Simulation summary

a-InGaZnO4 at a low density of 5.53 g/cm³, O atom (bonded to 2 In and 1 Zn; 4.00 Å from the defect) at an O vacancy holding two H (charge +2; as one H on metal and a hydroxyl; the missing O was bonded to 4 In; nearest metals In at 2.3 Å, In at 2.3 Å, In at 2.3 Å, In at 2.6 Å and Ga at 3.6 Å) | LAK on r²SCAN geometries (remark: such values missed their lab check; a learned potential made the glass) | NQCC C_Q for ¹⁷O: 4.80 MHz